DFT-r2SCAN gives NaAuTe (Pnma) a formation enthalpy of -0.63 eV per atom.
DFT-r2SCAN gives As6Ge6Na (No. 12) a formation enthalpy of -0.10 eV per atom.
DFT-PBEsol gives LiZrGa2 (Fm-3m) a formation enthalpy of -0.33 eV per atom.
In the lab, S2W (P63/mmc) shows a formation enthalpy of -259.4 kJ/mol (C7, 298.15 K). optB86b-vdW predicts that 2H-S2W has a formation enthalpy of -0.89 eV per atom.
r2SCAN+rVV10 gives TeZn3 (No. 123) a formation enthalpy of 0.23 eV per atom.
r2SCAN+rVV10 gives Ca2Cd2P2Te (No. 166) a formation enthalpy of -1.05 eV per atom.
r2SCAN+D4 gives C2LiN4Sc (No. 10) a formation enthalpy of -0.87 eV per atom.
DFT-PBEsol predicts that Li4BaZn4 (P-3m1) has a formation enthalpy of -0.12 eV per atom.
r2SCAN+rVV10 gives NaAs4O6I (P6/mmm) a formation enthalpy of -1.32 eV per atom.
rev-vdW-DF2 gives α-AlCl4Cu a formation enthalpy of -1.33 eV per atom.
r2SCAN+D4 predicts that LaTeBr (Pmmn) has a formation enthalpy of -2.00 eV per atom.
DFT-r2SCAN predicts that B2C6La (No. 38) has a formation enthalpy of -0.12 eV per atom.
r2SCAN+rVV10 gives AuCaSi (No. 194) a formation enthalpy of -0.69 eV per atom.
DFT-PBEsol gives ClCsF2Pb (No. 156) a formation enthalpy of -2.17 eV per atom.
r2SCAN+rVV10 predicts that BaPdSb2 (No. 63) has a formation enthalpy of -0.92 eV per atom.
DFT-r2SCAN gives Hg6(PF6)Te4F3 (P3m1) a formation enthalpy of -1.46 eV per atom.
In experiments on SiP (Cmc21), the formation enthalpy is -61.9 kJ/mol (298 K). DFT-PBEsol gives SiP (Fm-3m) a formation enthalpy of -0.07 eV per atom.
DFT-r2SCAN gives Ba2Pd3Pt (No. 166) a formation enthalpy of -0.71 eV per atom.
DFT-r2SCAN predicts that LaNi2N2 (I-4m2) has a formation enthalpy of -0.45 eV per atom.
In the lab, NaTe (phase not stated) shows a formation enthalpy of -173.3 kJ/mol, or -0.8981 eV/atom. r2SCAN+rVV10 gives NaTe (No. 194) a formation enthalpy of -0.81 eV per atom.
r2SCAN+rVV10 gives CaIrN (No. 123) a formation enthalpy of -0.76 eV per atom.
DFT-PBEsol gives PTa4Te4 (No. 124) a formation enthalpy of -0.52 eV per atom.
DFT-PBE gives C2HfTi (No. 166) a formation enthalpy of -0.83 eV per atom.
DFT-PBE gives CuZnTeI (Pmm2) a formation enthalpy of -0.28 eV per atom.